## CsFe4Te4 in Imm2
r2SCAN meta-GGA results
volume: 31.9 Å³/atom